Computed values

[r2SCAN meta-GGA] AlScZnO4 (Imma): cell volume per atom = 10.6 Å³ per atom